Simulation summary

1. NiPO3 (C2/m), sheet, 2 layers: HSEsol (remark: not the ground state) E_vac − E_CBM 4.89 eV